1. substitutional Y on the Ta site in amorphous Ta$_{40}$W$_{35}$Si$_{25}$, averaged over sites: PBEsol on r2SCAN geometries (remark: not checked against measurements; a learned potential made the glass; only 1 site gave a value; sites were chosen for an easy hop of the host's atom) attractive interaction energy with a neighbouring Ta vacancy (negative if repulsive) 1.00 eV, barrier to jump into a neighbouring Ta vacancy 0.32 eV, ΔE$_a$ vs Ta self-diffusion, vacancy hop (barrier difference − binding) -2.02 eV
2. Pt on Ta's site in amorphous Ta4N, mean over sites: PBEsol on r2SCAN geometries (remark: not checked against measurements; a learned potential made the glass; sites were chosen for an easy hop of the host's atom) attractive interaction energy with a neighbouring Ta vacancy (negative if repulsive) -0.06 eV, barrier to jump into a neighbouring Ta vacancy 1.35 eV, ΔE$_a$ vs Ta self-diffusion, vacancy hop (barrier difference − binding) 0.55 eV
3. Mg on Ta's site in amorphous Ta75Si25, mean over sites: r2SCAN meta-GGA (remark: not checked against measurements; a learned potential made the glass; sites were chosen for an easy hop of the host's atom) attractive interaction energy with a neighbouring Ta vacancy (negative if repulsive) 0.36 eV
4. Li on Ta's site in amorphous Ta50N32O18, mean over sites: RPBE on r2SCAN geometries (remark: not checked against measurements; a learned potential made the glass; sites were chosen for an easy hop of the host's atom) attractive interaction energy with a neighbouring Ta vacancy (negative if repulsive) -0.26 eV, ΔE$_a$ vs Ta self-diffusion, vacancy hop (barrier difference − binding) -0.93 eV